* orthorhombic ordered Mo$_{0.75}$W$_{0.25}$Si$_2$(010) surface (Immm, #71), 11.7 Å thick: PBEsol ⟨d$_{NN}$⟩ 2.542 Å, slab thickness between the outermost nuclei 10.21 Å, separation of the closest pair of atoms 2.493 Å
* Co3Al4 (C2/m), (001) surface, 9.0 Å film: PBEsol ⟨d$_{NN}$⟩ 2.363 Å, slab thickness between the outermost nuclei 7.411 Å, separation of the closest pair of atoms 2.338 Å
* tetragonal LaCo$_2$Ge$_2$(100) surface (I4/mmm, #139), 6.0 Å thick: r2SCAN ⟨d$_{NN}$⟩ 2.423 Å, slab thickness between the outermost nuclei 4.210 Å, separation of the closest pair of atoms 2.211 Å
* B2 PtAl(110) surface (Pm$\bar{3}$m, #221), 8.7 Å thick: PBEsol ⟨d$_{NN}$⟩ 2.571 Å, slab thickness between the outermost nuclei 6.574 Å, separation of the closest pair of atoms 2.509 Å
* monoclinic TiTaGe$_2$Si$_2$(100) surface (C2, #5), 8.5 Å thick: r2SCAN ⟨d$_{NN}$⟩ 2.589 Å, slab thickness between the outermost nuclei 6.934 Å, separation of the closest pair of atoms 2.550 Å
* orthorhombic ordered Hf$_{0.5}$Ti$_{0.5}$Si(010) surface (Pmc2$_1$, #26), 10.2 Å thick: PBEsol ⟨d$_{NN}$⟩ 2.496 Å, slab thickness between the outermost nuclei 9.257 Å, separation of the closest pair of atoms 2.372 Å
* rhombohedral As$_3$P(10$\bar{1}$1) surface (R$\bar{3}$m, #166), 5.4 Å thick: PBEsol ⟨d$_{NN}$⟩ 2.369 Å, slab thickness between the outermost nuclei 2.441 Å, separation of the closest pair of atoms 2.341 Å
* rhombohedral InCu$_3$O$_2$(0001) surface (R$\bar{3}$m, #166), 9.7 Å thick: PBEsol ⟨d$_{NN}$⟩ 1.917 Å, slab thickness between the outermost nuclei 7.863 Å, separation of the closest pair of atoms 1.815 Å
* cubic Mg$_2$AuCd(110) surface (Fm$\bar{3}$m, #225), 4.7 Å thick: PBEsol ⟨d$_{NN}$⟩ 2.819 Å, slab thickness between the outermost nuclei 2.576 Å, separation of the closest pair of atoms 2.771 Å
* tetragonal NbNiAl$_2$(100) surface (I$\bar{4}$m2, #119), 3.8 Å thick: PBEsol ⟨d$_{NN}$⟩ 2.513 Å, slab thickness between the outermost nuclei 2.738 Å, separation of the closest pair of atoms 2.462 Å
* zinc-blende InSb (F-43m), (110) surface, 9.2 Å film: PBEsol ⟨d$_{NN}$⟩ 2.813 Å, slab thickness between the outermost nuclei 7.551 Å, separation of the closest pair of atoms 2.801 Å
* orthorhombic ordered Cd$_{0.4}$Hg$_{0.6}$Se$_{0.2}$Te$_{0.8}$(100) surface (Imm2, #44), 9.1 Å thick: PBEsol ⟨d$_{NN}$⟩ 2.709 Å, slab thickness between the outermost nuclei 7.464 Å, separation of the closest pair of atoms 2.596 Å
* orthorhombic FeNiB$_2$(010) surface (Pmn2$_1$, #31), 10.2 Å thick: PBEsol (remark: doubtful) ⟨d$_{NN}$⟩ 1.938 Å, slab thickness between the outermost nuclei 9.055 Å, separation of the closest pair of atoms 1.808 Å
* orthorhombic ordered Zr$_{0.5}$Ti$_{0.5}$O$_2$(100) surface (Pmma, #51), 3.9 Å thick: PBEsol ⟨d$_{NN}$⟩ 1.896 Å, slab thickness between the outermost nuclei 2.456 Å, separation of the closest pair of atoms 1.761 Å
* CuPt-ordered GaP$_{0.5}$As$_{0.5}$(11$\bar{2}$0) surface (R3m, #160), 8.0 Å thick: PBE ⟨d$_{NN}$⟩ 2.388 Å, slab thickness between the outermost nuclei 6.663 Å, separation of the closest pair of atoms 2.351 Å
* rhombohedral ZnAl(11$\bar{2}$0) surface (R$\bar{3}$m, #166), 4.3 Å thick: PBE ⟨d$_{NN}$⟩ 2.772 Å, slab thickness between the outermost nuclei 2.927 Å, separation of the closest pair of atoms 2.772 Å
* CaWO4 (I41/a), (001) surface, 5.8 Å film: PBE ⟨d$_{NN}$⟩ 1.892 Å, slab thickness between the outermost nuclei 4.732 Å, separation of the closest pair of atoms 1.779 Å
* Cd3SSeTe (Imm2), (010) surface, 8.9 Å film: PBE ⟨d$_{NN}$⟩ 2.616 Å, slab thickness between the outermost nuclei 7.216 Å, separation of the closest pair of atoms 2.506 Å
* α-GeTe(11$\bar{2}$0) surface (R3m, #160), 6.3 Å thick: PBE ⟨d$_{NN}$⟩ 2.692 Å, slab thickness between the outermost nuclei 4.082 Å, separation of the closest pair of atoms 2.573 Å
* tetragonal Ru$_2$PtNi(110) surface (P4mm, #99), 3.8 Å thick: PBE ⟨d$_{NN}$⟩ 2.471 Å, slab thickness between the outermost nuclei 1.987 Å, separation of the closest pair of atoms 2.430 Å
* trigonal TaInPI (P3m1, #156), two-dimensional structure, 2L: rev-vdW-DF2 ⟨d$_{NN}$⟩ 2.618 Å, vertical distance between the top and bottom atoms 15.95 Å, mean spacing of neighbouring layers 9.841 Å
* face-centered cubic Pd(001) surface, 7.9 Å thick: PBE ⟨d$_{NN}$⟩ 2.770 Å, slab thickness between the outermost nuclei 5.844 Å, separation of the closest pair of atoms 2.770 Å
* orthorhombic LaZn$_2$(110) surface (Imma, #74), 9.8 Å thick: PBEsol ⟨d$_{NN}$⟩ 2.719 Å, slab thickness between the outermost nuclei 8.753 Å, separation of the closest pair of atoms 2.561 Å
* rhombohedral PbSnBr$_6$ (R3, #146), two-dimensional structure, 2L: PBE+D3(BJ) ⟨d$_{NN}$⟩ 2.695 Å, vertical distance between the top and bottom atoms 9.195 Å, mean spacing of neighbouring layers 6.049 Å
* tetragonal PtNi$_2$(100) surface (I4/mmm, #139), 4.0 Å thick: LDA (remark: doubtful: the cell's symmetry or starting geometry may have kept it from a lower structure) ⟨d$_{NN}$⟩ 2.370 Å, slab thickness between the outermost nuclei 2.894 Å, separation of the closest pair of atoms 2.248 Å
* monoclinic ordered Ge$_{0.5}$Si$_{0.5}$O$_2$(001) surface (P2$_1$, #4), 7.0 Å thick: PBEsol ⟨d$_{NN}$⟩ 1.627 Å, slab thickness between the outermost nuclei 6.564 Å, separation of the closest pair of atoms 1.621 Å
* MnTe (P63/mmc), (11-20) surface, 4.2 Å film: PBE (remark: not the ground state) ⟨d$_{NN}$⟩ 2.763 Å, slab thickness between the outermost nuclei 2.947 Å, separation of the closest pair of atoms 2.763 Å
* Al$_2$Cu, (001) slab, ~13 Å thick ({111} of the parent cubic lattice), outermost Cu replaced by Rh: PBEsol ⟨d$_{NN}$⟩ 2.549 Å, vertical distance between the top and bottom atoms 11.22 Å, nearest-neighbour distance from a substitution site to the rest of the slab 2.482 Å
* tetragonal PbBi(110) surface (P4/mmm, #123), 5.0 Å thick: PBE ⟨d$_{NN}$⟩ 3.236 Å, slab thickness between the outermost nuclei 2.197 Å, separation of the closest pair of atoms 3.162 Å
* trigonal ordered Ga$_{0.5}$Al$_{0.5}$P(11$\bar{2}$0) surface (P3m1, #156), 7.7 Å thick: PBEsol ⟨d$_{NN}$⟩ 2.321 Å, slab thickness between the outermost nuclei 6.176 Å, separation of the closest pair of atoms 2.294 Å
* ordered In$_{0.75}$Ga$_{0.25}$Se, two-dimensional structure: PBEsol ⟨d$_{NN}$⟩ 2.548 Å, vertical distance between the top and bottom atoms 5.369 Å, lattice parameter a 7.850 Å, b-axis lattice constant 13.60 Å, avg. distance from In to its 4 NNs 2.653 Å, avg. distance from Ga to its 4 NNs 2.514 Å
* cuprostibite (Cu$_2$Sb), (100) surface plane, 4.0 Å thick: PBE ⟨d$_{NN}$⟩ 2.527 Å, slab thickness between the outermost nuclei 3.032 Å, separation of the closest pair of atoms 2.444 Å